Simulation summary

Formula & Symmetry & Method & Remark & Result \\
\hline
Sr$_{2}$CaB$_{2}$O$_{6}$ & #12 & r²SCAN+D4 & - & highest zone-centre vibration of the computed cell 1269 cm⁻¹ \\
γ-H4NBr & P4/nmm & HSE06+D3 & - & highest zone-centre vibration of the computed cell 3298 cm⁻¹ \\
hafnium dioxide (HfO$_{2}$) & #205 & DFT-LDA & - & highest zone-centre vibration of the computed cell 711.2 cm⁻¹ \\
Pd$_{2}$Cl$_{5}$F$_{3}$ & #8 & r2SCAN meta-GGA & - & highest zone-centre vibration of the computed cell 622.9 cm⁻¹; energy of mixing from PdF4 and PdCl4 in the I41md structure -2.675 meV/atom \\
AgZnInSe$_{3}$ & #8 & r2SCAN meta-GGA & - & highest zone-centre vibration of the computed cell 229.1 cm⁻¹ \\
IrNiCuAl$_{3}$ & #99 & SevenNet-l3i5 (machine-learned potential) & - & highest zone-centre vibration of the computed cell 371.9 cm⁻¹ \\
Ta$_{4}$CO$_{3}$ & #221 & SevenNet-0 (machine-learned potential) & - & highest zone-centre vibration of the computed cell 378.3 cm⁻¹ \\
Mg$_{3}$Zn$_{3}$S$_{2}$Se$_{2}$Te$_{2}$ & #1 & r2SCAN meta-GGA & - & highest zone-centre vibration of the computed cell 350.9 cm⁻¹; energy of mixing from Zn3SSeTe and Mg3SSeTe in the Cm structure 21.31 meV/atom \\
SnPt$_{2}$S$_{2}$TeSe$_{3}$ & #8 & r²SCAN+D3(BJ) & - & highest zone-centre vibration of the computed cell 299.4 cm⁻¹; energy of mixing from SnPt2S2Se4 and SnPt2S2Te4 in the C2/m structure -6.978 meV/atom \\
SiSe2 & I-42d & DFT (PBEsol) & - & highest zone-centre vibration of the computed cell 442.7 cm⁻¹ \\
KRbCrH5 & Pmmm & optPBE-vdW & not the ground state & highest zone-centre vibration of the computed cell 1484 cm⁻¹; largest spin moment on one atom 2.882 μB \\
CsMgAuSeS & C2/m & r2SCAN meta-GGA & - & highest zone-centre vibration of the computed cell 357.6 cm⁻¹; energy of mixing from CsMgAuS2 and CsMgAuSe2 in the Cmme structure 2.460 meV/atom \\
PbB$_{2}$S$_{3}$F$_{2}$ & #157 & DFT-LDA & - & highest zone-centre vibration of the computed cell 1011 cm⁻¹ \\
AlGaPN & #119 & PET-OMAD-S (machine-learned potential) & - & highest zone-centre vibration of the computed cell 482.7 cm⁻¹ \\
strontium hafnium oxide (SrHfO$_{3}$) & #12 & r2SCAN meta-GGA & - & highest zone-centre vibration of the computed cell 661.3 cm⁻¹ \\
K2Na2OSe & P4mm & MACE-MPA-0 (machine-learned potential) & - & highest zone-centre vibration of the computed cell 266.7 cm⁻¹ \\
cadmium diphosphide (CdP$_{2}$) & #98 & r2SCAN meta-GGA & - & highest zone-centre vibration of the computed cell 445.8 cm⁻¹ \\
Ba$_{4}$Pd$_{4}$Te$_{3}$Se & #44 & r2SCAN meta-GGA & - & highest zone-centre vibration of the computed cell 159.8 cm⁻¹; energy of mixing from BaPdTe and BaPdSe in the P63/mmc structure 7.038 meV/atom \\
rock-salt MgSe & Fm-3m & PET-MAD-S 1.6 (machine-learned potential) & - & highest zone-centre vibration of the computed cell 333.9 cm⁻¹ \\
In3AlAs3P & Pmm2 & HISS & - & highest zone-centre vibration of the computed cell 386.8 cm⁻¹; energy of mixing from In3AlP4 and In3AlAs4 in the Pmm2 structure 3.962 meV/atom \\
Bi$_{2}$Se$_{2}$IBr & #6 & HSE06+D3(BJ) & - & highest zone-centre vibration of the computed cell 186.8 cm⁻¹; energy of mixing from BiSeI and BiSeBr in the P21/m structure 0.036 meV/atom \\
Nb2W & P-3m1 & PET-MAD-S 1.6 (machine-learned potential) & - & highest zone-centre vibration of the computed cell 209.4 cm⁻¹ \\
In2TeS & P1 & rVV10 & - & highest zone-centre vibration of the computed cell 237.0 cm⁻¹ \\
zincblende magnesium telluride & - & r2SCAN meta-GGA & - & highest zone-centre vibration of the computed cell 284.2 cm⁻¹ \\
La$_{4}$Te$_{3}$SeCl$_{4}$ & #42 & HSE06+D3(BJ) & - & highest zone-centre vibration of the computed cell 219.7 cm⁻¹ \\
CuAu$_{4}$Sn & #12 & PET-OMAD-S (machine-learned potential) & doubtful: the cells may differ in a second way, such as a distortion that only some of them made, so their differences needn't come from the stated change & highest zone-centre vibration of the computed cell 164.2 cm⁻¹ \\
YNi4Ge & Cmmm & PET-OMat-S (machine-learned potential) & - & highest zone-centre vibration of the computed cell 306.4 cm⁻¹ \\
Ca2SeF2 & P-3m1 & DFT (PBEsol) & - & highest zone-centre vibration of the computed cell 311.7 cm⁻¹ \\
BaAcO2Br & I4mm, no. 107 & DFT (PBEsol) & - & highest zone-centre vibration of the computed cell 544.5 cm⁻¹ \\
rocksalt aluminium phosphide & - & HISS & - & highest zone-centre vibration of the computed cell 294.8 cm⁻¹ \\
Ba$_{3}$HfTi$_{2}$O$_{9}$ & #164 & r2SCAN meta-GGA & - & highest zone-centre vibration of the computed cell 778.1 cm⁻¹ \\
LaInO3 & R-3c & r²SCAN+D3(BJ) & - & highest zone-centre vibration of the computed cell 657.3 cm⁻¹ \\